DFT results

Within r²SCAN, La2InN (Cmcm, orthorhombic) is found to have an electrons per atom (filled shells, La 5d) of 1.8, a band centre from the Fermi level (filled shells, La 5d) of -2.14 eV, an electrons per atom (filled shells, La 4f) of 0.2, a band centre from the Fermi level (filled shells, La 4f) of -2.11 eV, an electrons per atom (filled shells, In 5s) of 1.2 and a band centre from the Fermi level (filled shells, In 5s) of -5.49 eV.
Within r²SCAN, CoNi2Pd (P4/mmm, tetragonal) is found to have an electrons per atom (filled shells, Co 3d) of 7.7, a band centre from the Fermi level (filled shells, Co 3d) of -3.10 eV, an electrons per atom (filled shells, Ni 3d) of 8.8, a band centre from the Fermi level (filled shells, Ni 3d) of -2.20 eV, an electrons per atom (filled shells, Pd 4d) of 9.3 and a band centre from the Fermi level (filled shells, Pd 4d) of -3.25 eV.
YbPt4Hg (F-43m) was studied in r²SCAN, where its electrons per atom (filled shells, Yb 5d) equals 2.3, its band centre from the Fermi level (filled shells, Yb 5d) equals -3.53 eV, its electrons per atom (filled shells, Yb 4f) equals 13.4, its band centre from the Fermi level (filled shells, Yb 4f) equals -0.80 eV, its electrons per atom (filled shells, Pt 5d) equals 9.0 and its band centre from the Fermi level (filled shells, Pt 5d) equals -3.14 eV.
Within r2SCAN+rVV10, In4Cl3F (Pmn21, orthorhombic) is found to have an electrons per atom (filled shells, In 5s) of 1.6, a band centre from the valence band top (filled shells, In 5s) of -3.21 eV, an electrons per atom (filled shells, In 5p) of 0.8, a band centre from the valence band top (filled shells, In 5p) of -3.81 eV, an electrons per atom (filled shells, Cl 3p) of 5.4 and a band centre from the valence band top (filled shells, Cl 3p) of -3.75 eV.
Within r2SCAN+U, Rb2CaPu3O12 (P-1, triclinic) is found to have an electrons per atom (filled shells, Rb 4p) of 6.0, a band centre from the valence band top (filled shells, Rb 4p) of -9.26 eV, an electrons per atom (filled shells, Pu 6d) of 1.6, a band centre from the valence band top (filled shells, Pu 6d) of -3.60 eV, an electrons per atom (filled shells, Pu 5f) of 4.8 and a band centre from the valence band top (filled shells, Pu 5f) of -2.04 eV.
Within r2SCAN+rVV10, Cs2Hg2CrBr4 (I4/mmm, tetragonal) is found to have an electrons per atom (filled shells, Br 4p) of 5.6 and a band centre from the valence band top (filled shells, Br 4p) of -3.31 eV.
Within r2SCAN+rVV10, CsTl2CdCl5 (I4/mcm) is found to have an electrons per atom (filled shells, Cs 5p) of 6.0, a band centre from the valence band top (filled shells, Cs 5p) of -6.64 eV, an electrons per atom (filled shells, Tl 6s) of 1.9, a band centre from the valence band top (filled shells, Tl 6s) of -3.16 eV, an electrons per atom (filled shells, Tl 6p) of 0.8 and an electrons per atom (filled shells, Cd 4d) of 10.
Li2PbNiO4 (Imma, orthorhombic) was studied in r2SCAN+U, where its electrons per atom (filled shells, O 2p) equals 5.1 and its band centre from the valence band top (filled shells, O 2p) equals -2.62 eV.
Within r2SCAN+U, BaCoV2O8 (P-3, trigonal) is found to have an electrons per atom (filled shells, Ba 5p) of 5.9, a band centre from the valence band top (filled shells, Ba 5p) of -10.03 eV, an electrons per atom (filled shells, Co 3d) of 6.8, a band centre from the valence band top (filled shells, Co 3d) of -3.47 eV, an electrons per atom (filled shells, V 3d) of 2.9 and a band centre from the valence band top (filled shells, V 3d) of -2.83 eV.
Within r2SCAN+rVV10, PdSb3Se6 (P21/m, monoclinic) is found to have an electrons per atom (filled shells, Pd 4d) of 8.9, a band centre from the Fermi level (filled shells, Pd 4d) of -3.70 eV, an electrons per atom (filled shells, Sb 5s) of 1.9, a band centre from the Fermi level (filled shells, Sb 5s) of -9.12 eV, an electrons per atom (filled shells, Sb 5p) of 2.6 and an electrons per atom (filled shells, Se 4p) of 4.4.
Li2Ga7 (Cm, monoclinic) was studied in r²SCAN, where its electrons per atom (filled shells, Ga 4s) equals 1.0, its band centre from the valence band top (filled shells, Ga 4s) equals -6.85 eV, its electrons per atom (filled shells, Ga 4p) equals 2.2 and its band centre from the valence band top (filled shells, Ga 4p) equals -3.66 eV.
Within r²SCAN, LaCo2Al2B (P4/mmm, tetragonal) is found to have an electrons per atom (filled shells, Al 3p) of 2.1, a band centre from the Fermi level (filled shells, Al 3p) of -3.03 eV, an electrons per atom (filled shells, B 2p) of 2.5 and a band centre from the Fermi level (filled shells, B 2p) of -3.64 eV.
NdCuOTe (P4/nmm, tetragonal) was studied in r²SCAN, where its electrons per atom (filled shells, Nd 5d) equals 1.4, its band centre from the valence band top (filled shells, Nd 5d) equals -4.48 eV, its electrons per atom (filled shells, Cu 3d) equals 9.9, its band centre from the valence band top (filled shells, Cu 3d) equals -2.45 eV, its electrons per atom (filled shells, O 2p) equals 4.8 and its band centre from the valence band top (filled shells, O 2p) equals -4.21 eV.
Within r²SCAN, La2FeSn2 (C2/m, monoclinic) is found to have an electrons per atom (filled shells, Sn 5s) of 1.4, a band centre from the Fermi level (filled shells, Sn 5s) of -7.46 eV, an electrons per atom (filled shells, Sn 5p) of 3.0 and a band centre from the Fermi level (filled shells, Sn 5p) of -2.15 eV.
Within r²SCAN, Fe4ZnAl (Cmcm, orthorhombic) is found to have an electrons per atom (filled shells, Fe 3d) of 6.8, a band centre from the Fermi level (filled shells, Fe 3d) of -2.54 eV, an electrons per atom (filled shells, Zn 3d) of 9.9, a band centre from the Fermi level (filled shells, Zn 3d) of -7.63 eV, an electrons per atom (filled shells, Al 3p) of 2.9 and a band centre from the Fermi level (filled shells, Al 3p) of -3.79 eV.
Within r²SCAN, Mg2Co5GaB2 (P4/mbm, tetragonal) is found to have an electrons per atom (filled shells, B 2p) of 2.8 and a band centre from the Fermi level (filled shells, B 2p) of -4.24 eV.
Within r²SCAN, LiBaInF6 (P-31c, trigonal) is found to have an electrons per atom (filled shells, F 2p) of 5.7 and a band centre from the valence band top (filled shells, F 2p) of -0.93 eV.
Within r²SCAN, Zr6NiS2 (P-62m) is found to have an electrons per atom (filled shells, Zr 4d) of 3.2, a band centre from the Fermi level (filled shells, Zr 4d) of -1.91 eV, an electrons per atom (filled shells, Ni 3d) of 8.7, a band centre from the Fermi level (filled shells, Ni 3d) of -2.73 eV, an electrons per atom (filled shells, S 3p) of 4.5 and a band centre from the Fermi level (filled shells, S 3p) of -5.82 eV.
Within r2SCAN+rVV10, Sr3Rh4Bi4 (I-43m, cubic) is found to have an electrons per atom (filled shells, Rh 4d) of 8.5, a band centre from the Fermi level (filled shells, Rh 4d) of -2.49 eV, an electrons per atom (filled shells, Bi 6s) of 1.7, a band centre from the Fermi level (filled shells, Bi 6s) of -11.63 eV, an electrons per atom (filled shells, Bi 6p) of 3.8 and a band centre from the Fermi level (filled shells, Bi 6p) of -3.36 eV.
Within r²SCAN, Ba2TiIrO6 (Fm-3m, cubic) is found to have an electrons per atom (filled shells, O 2p) of 5.1 and a band centre from the Fermi level (filled shells, O 2p) of -3.77 eV.
Sr2Ni2Si (R-3m) was studied in r2SCAN+rVV10, where its electrons per atom (filled shells, Ni 3d) equals 9.0, its band centre from the Fermi level (filled shells, Ni 3d) equals -2.03 eV, its electrons per atom (filled shells, Si 3p) equals 3.5 and its band centre from the Fermi level (filled shells, Si 3p) equals -3.51 eV.
Within r²SCAN, FeCo3 (P2/m) is found to have an electrons per atom (filled shells, Fe 3d) of 6.7, a band centre from the Fermi level (filled shells, Fe 3d) of -3.27 eV, an electrons per atom (filled shells, Co 3d) of 7.7 and a band centre from the Fermi level (filled shells, Co 3d) of -3.21 eV.
Cu2FeGa (P4/mmm) was studied in r²SCAN, where its electrons per atom (filled shells, Cu 3d) equals 9.7, its band centre from the Fermi level (filled shells, Cu 3d) equals -3.42 eV, its electrons per atom (filled shells, Fe 3d) equals 6.8, its band centre from the Fermi level (filled shells, Fe 3d) equals -2.62 eV, its electrons per atom (filled shells, Ga 4s) equals 1.3 and its band centre from the Fermi level (filled shells, Ga 4s) equals -7.19 eV.
Within r²SCAN, La3Cu7Si4 (C2/m, monoclinic) is found to have an electrons per atom (filled shells, Si 3p) of 3.3 and a band centre from the Fermi level (filled shells, Si 3p) of -2.79 eV.